DFT results

When the band of the Si-O stretch of OH bonded to Si (mixed with the bend of OH bonded to Si; motion of the slab's own bonds; 9 modes per cell) at the reacting site before the step O-H* + Hf(OMe)4 → O-Hf(OMe)3* + MeOH on α-cristobalite SiO2(101) surface with 4.9 single silanol groups per nm² (in-plane cell area of 1.6 nm²) is calculated with rev-vdW-DF2 (remark: not checked against measurements), the infrared intensity per cell for polarization perpendicular to the surface is 610 km/mol.